InGaNAs (space group Pmm2), -1% biaxial strain in the (100) plane
functional: GGA-PBEsol
electronic density of states near the Fermi level (within about 0.2 eV): 0.211 states/eV per atom
average band velocity magnitude at E_F: 4.499 10⁵ m/s
direction-averaged in-plane stress σ_ip (positive for tension): -1.325 GPa

InAlSe2 (space group Cm), +1% uniaxial strain along [100]
functional: PBE+D3(BJ)
lattice constant a: 11.48 angstrom
b lattice parameter: 3.938 angstrom
lattice parameter c: 13.45 angstrom
mass per unit volume: 5.249 g/cm3
mean nearest-neighbor separation: 2.574 angstrom
shortest bond length from In to its first coordination sphere: 2.672 angstrom

PtZnSb3 (space group #107)
functional: PBE+D3(BJ)
electronic density of states near the Fermi level (within about 0.2 eV): 0.512 states/eV per atom

Pb2TiSnO6 (space group #38), [001], [010] shear strain component = +2.25%
functional: PBE0
calculated VBM–CBM gap: 3.94 eV